DFT results

When KSb5Ti3 (P6/mmm, #191) is calculated with r2SCAN+rVV10, the average volume per atom is 27.4 A^3/atom.